compound; case; theory; remark; largest change in d(Co–C) from the free to the adsorbed molecule [Å]; largest change in d(C–O) from the free to the adsorbed molecule [Å]; largest change in C-C bond length on adsorption [Å]
CoCp(CO)2 adsorbed on Ir(111), with a quarter layer of O in fcc hollows (2×2); coverage 0.98 per nm², intact; r²SCAN+rVV10; "at best metastable, as a reacted form is lower in r2SCAN+rVV10; a bond of the surface opens"; 0.222; 0.026; 0.018